formula	case	theory	remark	50% accumulation frequency of the lattice thermal conductivity [THz]	phonon mean free path (MFP) at which cumulative κ reaches 50% of the total [nm]
3C-SiC	Be atom occupying a Si lattice site (BeSi), charge state -2, free-carrier scattering neglected, defect concentration 1 × 10²⁰ cm⁻³, T = 300 K, RTA	PBEsol (partly with r2SCAN force constants) + T-matrix and Boltzmann transport	the same calculation in r2SCAN missed its lab check on dopants that give free carriers; the defect's scattering is probably a little low; the change in the bonds probably reaches beyond the atoms calculated	4.5	760